Compound	Symmetry	System	Method	Remark	Surface energy per unit area [J m⁻²]
SrIn2Bi	Pmmn	(001) surface, 15.2 Å film	DFT (r2SCAN)	-	0.5
Y₆BS₅	C2/m	(100) surface plane, 9.4 Å thick layer	DFT (r2SCAN)	-	1.3
Zr₃S (zirconium sulfide)	Cmcm	(010) surface plane, 10.0 Å thick layer	DFT (PBEsol)	-	1.9
Hf-Au-Cu-Al compound Hf₃Au₂CuAl₃	P-62m	(10-10) surface plane, 5.8 Å thick layer	PET-MAD-S 1.6 (machine-learned potential)	-	2.0
Na3Sr2CaSb2Bi	Amm2	(010) surface, 13.9 Å film	DFT (r2SCAN)	doubtful: it includes the strain energy of another functional's geometry	0.7
D022-TiNi₃	-	(100) surface plane, 3.5 Å thick layer	AM05	doubtful: it includes the strain energy of another functional's geometry	3.0
CaZn2Bi2	P-3m1	(11-20) surface, 9.1 Å film	DFT (r2SCAN)	-	0.4
Ni-In compound Ni₇In₃	C2/m	(010) surface plane, 5.7 Å thick layer	DFT (r2SCAN)	-	1.7
Y-Cu-Al compound Y₃CuAl₅	P-62m	(10-10) surface plane, 6.0 Å thick layer	vdW-DF3-opt1	doubtful: it includes the strain energy of another functional's geometry	1.5
CdZn₄Se₄Te	Imm2	(010) surface plane, 6.2 Å thick layer	DFT (r2SCAN)	-	0.4
Nb-Rh-Co-Ga compound NbRhCoGa	F-43m	(110) surface plane, 10.7 Å thick layer	DFT (PBEsol)	-	1.9
Pd₇CuP₂ (palladium copper phosphide)	I4/mmm	(100) surface plane, 3.9 Å thick layer	DFT (PBEsol)	-	1.4